Calculated properties

With r2SCAN-L, we obtain for the Nb-Au-Ag compound NbAu6Ag [C2/m] (-3.6% uniaxial strain along [001], other dimensions held) a density of states within about 0.2 eV of the Fermi level of 0.456 states/eV per atom.
With r2SCAN+rVV10, we obtain for Ta2MoSe4Te2 [P3m1] (+4.5% biaxial strain in the (0001) plane) a density of states within about 0.2 eV of the Fermi level of 0.698 states/eV per atom, an energy relative to the unstrained cell of 53.45 meV/atom and a mean in-plane stress, positive in tension of 7.253 GPa.